Computed values

At the PBEsol level, MgZnS2 [P3m1] shows a volume per atom of 20.9 Å3/atom.
At the PBEsol+SOC level, cobalt aluminum germanide (Co4Al3Ge) [P4/mmm, tetragonal] (-3% biaxial strain parallel to (001)) shows a net magnetic moment μ of 0.08 μ_B/atom.